First-principles data

amorphous InGaZnO4 (cooled at 3 K/ps), Zn atom (bonded to 4 O and 1 H; to 4 O without the defect; 1.77 Å from the defect) at an O vacancy holding one H (charge +1; as H on metal; the missing O was bonded to 1 In, 1 Ga and 2 Zn; nearest metals Zn at 1.7 Å, Zn at 1.8 Å, Ga at 2.1 Å, In at 3.0 Å and Zn at 3.2 Å) by r2SCAN (remark: such values missed their lab check; a learned potential made the glass; includes a lasting rearrangement of the glass; the sign means little, as η is near 1) -> C_Q(⁶⁷Zn) -10.7 MHz, quadrupolar asymmetry parameter η_Q 1
amorphous In-Ga-Zn oxide (In:Ga:Zn = 10:1:1), Zn atom (neighbours O at 1.91, 1.93, 1.98 and 2.03 Å; nearest metal In at 3.05 Å; 2.22 Å from the defect) at interstitial H (charge +1; as a hydroxyl; nearest metals Zn at 2.2 Å, In at 2.6 Å, In at 2.7 Å, In at 2.8 Å and In at 2.9 Å) by r2SCAN (remark: such values missed their lab check; a learned potential made the glass; the sign means little, as η is near 1) -> C_Q(⁶⁷Zn) -25.1 MHz, quadrupolar asymmetry parameter η_Q 0.95
amorphous oxide of In and Zn in the atomic ratio 1:3, Zn atom (neighbours O at 1.97, 1.98 and 1.99 Å; H at 1.63 Å; nearest metal Zn at 2.87 Å; 1.63 Å from the defect) at interstitial H (charge -1; as H on metal; nearest metals Zn at 1.6 Å, Zn at 1.7 Å, Zn at 2.6 Å, Zn at 2.6 Å and Zn at 2.8 Å) by HSE06 on r²SCAN geometries (remark: such values missed their lab check; a learned potential made the glass; usually not the lowest form at this charge; includes a lasting rearrangement of the glass) -> C_Q(⁶⁷Zn) 16.1 MHz, quadrupolar asymmetry parameter η_Q 0.43
amorphous indium gallium zinc oxide with an atomic ratio of In:Ga:Zn = 4:1:1, Zn atom (bonded to 4 O and 1 H; to 4 O without the defect; 2.11 Å from the defect) at interstitial H (charge -1; as H on metal; nearest metals In at 1.8 Å, Zn at 2.1 Å, In at 2.6 Å, Zn at 2.8 Å and In at 3.0 Å) by HSE06 on r²SCAN geometries (remark: such values missed their lab check; a learned potential made the glass; usually not the lowest form at this charge) -> C_Q(⁶⁷Zn) -31.6 MHz
amorphous oxide of In and Zn in the atomic ratio 1:5, Zn atom (bonded to 4 O; 2.58 Å from the defect) at interstitial H (charge -1; as a hydroxyl; nearest metals Zn at 2.4 Å, Zn at 2.4 Å, Zn at 2.6 Å, Zn at 2.8 Å and Zn at 2.9 Å) by LAK on r²SCAN geometries (remark: such values missed their lab check; a learned potential made the glass; it may ionize in a larger cell; metals trap two of the electrons, and in HSE06 such forms are almost never as stable as charge +1; includes a lasting rearrangement of the glass) -> C_Q(⁶⁷Zn) 25.3 MHz
amorphous indium gallium zinc oxide with an atomic ratio of In:Ga:Zn = 2:3:1, Zn atom (bonded to 4 O; 3.53 Å from the defect) at an O vacancy (charge 0; the missing O was bonded to 1 In and 3 Ga; nearest metals In at 1.8 Å, Ga at 2.0 Å, Ga at 2.3 Å, Ga at 2.3 Å and Zn at 3.5 Å) by LAK on r²SCAN geometries (remark: such values missed their lab check; a learned potential made the glass) -> C_Q(⁶⁷Zn) 23.9 MHz
amorphous oxide of Ga and Zn in the atomic ratio 1:2, Zn atom (bonded to 4 O; 2.36 Å from the defect) at an O vacancy (charge +2; the missing O was bonded to 4 Zn; nearest metals Zn at 2.1 Å, Zn at 2.4 Å, Zn at 2.5 Å, Zn at 2.9 Å and Ga at 3.0 Å) by r2SCAN (remark: such values missed their lab check; a learned potential made the glass; includes a lasting rearrangement of the glass) -> C_Q(⁶⁷Zn) 24.3 MHz, quadrupolar asymmetry parameter η_Q 0.83
amorphous indium gallium zinc oxide with an atomic ratio of In:Ga:Zn = 4:2:3, Zn atom (bonded to 5 O; 3.13 Å from the defect) at interstitial H (charge +1; as a hydroxyl; nearest metals Ga at 2.5 Å, In at 2.5 Å, In at 2.6 Å, Ga at 2.7 Å and In at 2.8 Å) by LAK on r²SCAN geometries (remark: such values missed their lab check; a learned potential made the glass) -> C_Q(⁶⁷Zn) -18.6 MHz
amorphous indium gallium zinc oxide with an atomic ratio of In:Ga:Zn = 1:1:4, Zn atom (bonded to 4 O; 3.69 Å from the defect) at interstitial H (charge -1; as a hydroxyl; nearest metals Zn at 2.3 Å, In at 2.6 Å, Ga at 2.7 Å, In at 2.8 Å and Ga at 2.8 Å) by LAK on r²SCAN geometries (remark: such values missed their lab check; a learned potential made the glass; it may ionize in a larger cell; metals trap two of the electrons, and in HSE06 such forms are almost never as stable as charge +1) -> C_Q(⁶⁷Zn) 23.8 MHz
amorphous In-Ga-Zn oxide (In:Ga:Zn = 1:2:1), Zn atom (bonded to 4 O at 1.90 to 2.02 Å), defect-free, quenched sample 4 by r2SCAN (remark: such values missed their lab check; a learned potential made the glass) -> C_Q(⁶⁷Zn) 19.3 MHz, quadrupolar asymmetry parameter η_Q 0.82
amorphous oxide of Ga and Zn in the atomic ratio 1:5, Zn atom (bonded to 4 O; 3.73 Å from the defect) at an O vacancy (charge +2; the missing O was bonded to 4 Zn; nearest metals Zn at 2.3 Å, Zn at 2.7 Å, Zn at 2.8 Å, Zn at 3.4 Å and Zn at 3.7 Å) by r2SCAN (remark: such values missed their lab check; a learned potential made the glass) -> C_Q(⁶⁷Zn) 20.4 MHz, quadrupolar asymmetry parameter η_Q 0.69
amorphous In-Ga-Zn oxide (In:Ga:Zn = 1:3:6), Zn atom (bonded to 4 O at 1.91 to 2.01 Å), defect-free, quenched sample 4 by r²SCAN with semicore states (remark: such values missed their lab check; a learned potential made the glass) -> C_Q(⁶⁷Zn) -18.2 MHz
amorphous In-Ga-Zn oxide (In:Ga:Zn = 3:1:2), Zn atom (bonded to 4 O; 3.32 Å from the defect) at interstitial H (charge +1; as a hydroxyl; nearest metals Zn at 2.5 Å, In at 2.7 Å, Ga at 2.8 Å, Ga at 3.0 Å and In at 3.1 Å) by HSE06 on r²SCAN geometries (remark: such values missed their lab check; a learned potential made the glass; the structure isn't a minimum in HSE06) -> C_Q(⁶⁷Zn) 33.9 MHz
amorphous oxide of In and Zn in the atomic ratio 1:2, Zn atom (bonded to 4 O at 1.94 to 2.03 Å) (the higher in coupling of 2 such), non-defective cell, melt-quench realization 2 by r²SCAN with semicore states (remark: such values missed their lab check; a learned potential made the glass) -> C_Q(⁶⁷Zn) 11.5 MHz
amorphous indium gallium zinc oxide with an atomic ratio of In:Ga:Zn = 2:2:1, Zn atom (bonded to 4 O; 3.75 Å from the defect) at interstitial H (charge -1; as H on metal; nearest metals Ga at 1.7 Å, Zn at 1.7 Å, In at 3.0 Å, Ga at 3.0 Å and In at 3.2 Å) by HSE06 on r²SCAN geometries (remark: such values missed their lab check; a learned potential made the glass; usually not the lowest form at this charge; includes a lasting rearrangement of the glass) -> C_Q(⁶⁷Zn) 16.1 MHz
amorphous indium gallium zinc oxide with an atomic ratio of In:Ga:Zn = 1:1:2, Zn atom (bonded to 5 O; 2.59 Å from the defect) at interstitial H (charge +1; as a hydroxyl; nearest metals Ga at 2.4 Å, Zn at 2.6 Å, Zn at 2.8 Å, Ga at 2.8 Å and In at 3.0 Å) by r2SCAN (remark: such values missed their lab check; a learned potential made the glass) -> C_Q(⁶⁷Zn) -20.3 MHz, quadrupolar asymmetry parameter η_Q 0.76
amorphous indium gallium zinc oxide with an atomic ratio of In:Ga:Zn = 2:1:1, Zn atom (bonded to 4 O; 2.95 Å from the defect) at an O vacancy holding one H (charge +1; as H on metal; the missing O was bonded to 2 In, 1 Ga and 1 Zn; nearest metals In at 2.1 Å, Zn at 2.2 Å, In at 2.2 Å, Ga at 2.5 Å and Zn at 3.0 Å) by LAK on r²SCAN geometries (remark: such values missed their lab check; a learned potential made the glass) -> C_Q(⁶⁷Zn) 23.3 MHz
amorphous oxide of Ga and Zn in the atomic ratio 2:1, Zn atom (bonded to 5 O at 1.94 to 2.23 Å), non-defective cell, melt-quench realization 1 by HSE06 on r²SCAN geometries (remark: such values missed their lab check; a learned potential made the glass) -> C_Q(⁶⁷Zn) -17.0 MHz
amorphous oxide of Ga and Zn in the atomic ratio 1:1, Zn atom (bonded to 4 O at 1.92 to 2.02 Å), non-defective cell, melt-quench realization 2 by HSE06 on r²SCAN geometries (remark: such values missed their lab check; a learned potential made the glass) -> C_Q(⁶⁷Zn) -12.5 MHz
amorphous In-Zn oxide (In:Zn = 2:1), Zn atom (bonded to 4 O; 3.95 Å from the defect) at an O vacancy holding one H (charge +1; as H on metal; the missing O was bonded to 3 In and 1 Zn; nearest metals Zn at 2.2 Å, In at 2.2 Å, In at 2.3 Å, In at 2.3 Å and Zn at 3.4 Å) by HSE06 on r²SCAN geometries (remark: such values missed their lab check; a learned potential made the glass) -> C_Q(⁶⁷Zn) -13.7 MHz
amorphous indium gallium zinc oxide with an atomic ratio of In:Ga:Zn = 2:1:3, Zn atom (bonded to 2 O; to 3 O without the defect; 2.26 Å from the defect) at an O vacancy (charge 0; the missing O was bonded to 1 In and 2 Zn; nearest metals In at 1.2 Å, Zn at 2.3 Å, Zn at 2.4 Å, In at 3.0 Å and Zn at 3.1 Å) by r2SCAN (remark: such values missed their lab check; a learned potential made the glass; includes a lasting rearrangement of the glass) -> C_Q(⁶⁷Zn) 45.9 MHz, quadrupolar asymmetry parameter η_Q 0.14
amorphous indium gallium zinc oxide with an atomic ratio of In:Ga:Zn = 3:1:1, Zn atom (bonded to 5 O at 1.92 to 2.28 Å), non-defective cell, melt-quench realization 1 by r2SCAN (remark: such values missed their lab check; a learned potential made the glass) -> C_Q(⁶⁷Zn) -21.3 MHz, quadrupolar asymmetry parameter η_Q 0.44